First-principles data

Calculations on the S-O pair (S$_\text{Si}$–O$_\text{i}$) in Si (charge +2, Cs symmetry, local vibrational mode: the highest of 2, an asymmetric Si-O-Si stretch) with RPBE at r²SCAN's lattice yield a harmonic wavenumber for a supercell of 64 lattice sites with single-k-point sampling of 1075 cm-1.